Calculated properties

Compound, Space group, System, Theory, Remark, Surface energy [J/m²]
TiGeSi (001), "C2/c, monoclinic", 4.3-Å-thick slab, r2SCAN, doubtful: it includes the strain energy of another functional's geometry, 1.63
In2NSb (11-20), "R3m, rhombohedral", 5.8-Å-thick slab, PBEsol, -, 0.39